Simulation summary

Task: estimate the r²SCAN result for CaHf4Pd5 in P4/mmm.
Answer: mean Bader atomic volume of calcium 14.5 Å3, mean Bader atomic volume of hafnium 14.1 Å3 and mean Bader atomic volume of palladium 23.9 Å3

Task: estimate the r²SCAN result for La3Ir2Si3 in No. 63.
Answer: mean Bader atomic volume of lanthanum 22.8 Å3, mean Bader atomic volume of iridium 25.7 Å3 and mean Bader atomic volume of silicon 19.9 Å3

Q: What does r2SCAN+rVV10 give for C17H14FeO3 in P-1?
A: The mean Bader atomic volume of iron is 9.2 Å3, the mean Bader atomic volume of hydrogen is 6.4 Å3, the mean Bader atomic volume of carbon is 10.3 Å3 and the mean Bader atomic volume of oxygen is 19.4 Å3.

Q: What does r2SCAN+rVV10 give for Cd(HSO4)2 in No. 14?
A: The mean Bader atomic volume of cadmium is 14.2 Å3, the mean Bader atomic volume of hydrogen is 1.4 Å3, the mean Bader atomic volume of sulfur is 3.5 Å3 and the mean Bader atomic volume of oxygen is 15.2 Å3.

Q: What does r2SCAN+rVV10 give for C5H6OS in No. 19?
A: The mean Bader atomic volume of carbon is 10.8 Å3, the mean Bader atomic volume of hydrogen is 6.4 Å3, the mean Bader atomic volume of oxygen is 13.6 Å3 and the mean Bader atomic volume of sulfur is 24.6 Å3.

Q: What does r²SCAN give for MgCdPdF6 in P-31c?
A: The mean Bader atomic volume of magnesium is 4.5 Å3, the mean Bader atomic volume of cadmium is 14.5 Å3, the mean Bader atomic volume of palladium is 15.1 Å3 and the mean Bader atomic volume of fluorine is 14.1 Å3.

Q: What does r²SCAN give for IrCuAg in P4/nmm?
A: The mean Bader atomic volume of iridium is 15.3 Å3, the mean Bader atomic volume of copper is 11.3 Å3 and the mean Bader atomic volume of silver is 16.3 Å3.

Q: What does r²SCAN give for epsilon-Cu3Sb?
A: The mean Bader atomic volume of copper is 12.4 Å3 and the mean Bader atomic volume of antimony is 21.1 Å3.

Task: estimate the r2SCAN+U result for La2CuFeO6 in No. 12.
Answer: mean Bader atomic volume of lanthanum 17.4 Å3, mean Bader atomic volume of copper 7.5 Å3, mean Bader atomic volume of iron 6.9 Å3 and mean Bader atomic volume of oxygen 11.5 Å3

Q: What does r²SCAN give for SnB2S4 in No. 14?
A: The mean Bader atomic volume of tin is 24.1 Å3, the mean Bader atomic volume of boron is 3.6 Å3 and the mean Bader atomic volume of sulfur is 25.0 Å3.

Q: What does r²SCAN give for Sc3Ir5Si2 in No. 127?
A: The mean Bader atomic volume of scandium is 9.9 Å3, the mean Bader atomic volume of iridium is 22.2 Å3 and the mean Bader atomic volume of silicon is 8.2 Å3.

Q: What does r2SCAN+U give for AgNiO(AsO4) in No. 2?
A: The mean Bader atomic volume of silver is 16.5 Å3, the mean Bader atomic volume of nickel is 8.0 Å3, the mean Bader atomic volume of arsenic is 7.8 Å3 and the mean Bader atomic volume of oxygen is 12.7 Å3.

Task: estimate the r²SCAN result for Mg8Cu2Al4Si7 in No. 6.
Answer: mean Bader atomic volume of magnesium 6.4 Å3, mean Bader atomic volume of copper 19.2 Å3, mean Bader atomic volume of aluminum 10.5 Å3 and mean Bader atomic volume of silicon 34.1 Å3

Task: estimate the r²SCAN result for RhIr2Al3 in No. 123.
Answer: mean Bader atomic volume of rhodium 20.9 Å3, mean Bader atomic volume of iridium 23.0 Å3 and mean Bader atomic volume of aluminum 4.4 Å3

Task: estimate the r2SCAN+rVV10 result for PbGa2Br8 in No. 12.
Answer: mean Bader atomic volume of lead 25.9 Å3, mean Bader atomic volume of gallium 12.6 Å3 and mean Bader atomic volume of bromine 39.6 Å3

Q: What does r2SCAN+rVV10 give for C16H8BrClF3NO in No. 2?
A: The mean Bader atomic volume of fluorine is 15.0 Å3.

Q: What does r²SCAN give for Li2PaPd5 in No. 139?
A: The mean Bader atomic volume of lithium is 3.1 Å3, the mean Bader atomic volume of protactinium is 17.7 Å3 and the mean Bader atomic volume of palladium is 19.9 Å3.

Task: estimate the r2SCAN+rVV10 result for PaPo2 in No. 71.
Answer: mean Bader atomic volume of protactinium 24.3 Å3 and mean Bader atomic volume of polonium 37.9 Å3

Task: estimate the r²SCAN result for Pb2YSbO6 in Fm-3m.
Answer: mean Bader atomic volume of lead 21.6 Å3, mean Bader atomic volume of yttrium 11.4 Å3, mean Bader atomic volume of antimony 8.4 Å3 and mean Bader atomic volume of oxygen 13.6 Å3

Q: What does r²SCAN give for Nb3Rh4Pd in No. 51?
A: The mean Bader atomic volume of niobium is 13.2 Å3, the mean Bader atomic volume of rhodium is 16.6 Å3 and the mean Bader atomic volume of palladium is 15.5 Å3.

Q: What does r²SCAN give for Y2MgAl in No. 225?
A: The mean Bader atomic volume of yttrium is 19.9 Å3, the mean Bader atomic volume of magnesium is 18.0 Å3 and the mean Bader atomic volume of aluminum is 42.2 Å3.

Q: What does r²SCAN give for Cu5Au6Al in P2/m?
A: The mean Bader atomic volume of copper is 11.1 Å3, the mean Bader atomic volume of gold is 19.2 Å3 and the mean Bader atomic volume of aluminum is 6.1 Å3.

Task: estimate the r²SCAN result for PdAu2Ga3 in No. 26.
Answer: mean Bader atomic volume of palladium 17.9 Å3, mean Bader atomic volume of gold 20.9 Å3 and mean Bader atomic volume of gallium 13.6 Å3

Q: What does r²SCAN give for InGaMoO6 in No. 102?
A: The mean Bader atomic volume of indium is 11.4 Å3, the mean Bader atomic volume of gallium is 7.0 Å3, the mean Bader atomic volume of molybdenum is 8.4 Å3 and the mean Bader atomic volume of oxygen is 12.4 Å3.